{"formula": "Ru(10-10) surface carrying 8.7 adsorbed bromine atoms per nm², with no termination before adsorption", "case": "0.92 nm² cell", "xc": "r²SCAN+rVV10", "remark": "from a provisional projection; r2SCAN+rVV10's magnetism here may be an artefact", "mean ICOHP in the starting surface of the ruthenium–ruthenium back bonds that remain intact, surface Ru subsequently bonded to 1 added Br [eV]": -1.56, "⟨ICOHP⟩ of intact Ru–Ru backbonds, after modification, surface Ru with 1 added Br [eV]": -1.54}